DFT results

1. zinc blende gallium(III) arsenide (F-43m), Pt replacing Ga (Pt_Ga): r²SCAN with HSE06 band edges (remark: further charges may be stable) charge-state transition level (0/-) referenced to the VBM 0.73 eV, charge-state transition level (0/-) under the CBM 0.62 eV, charge-state transition level (-/2-) referenced to the VBM 1.18 eV, charge-state transition level (-/2-) under the CBM 0.17 eV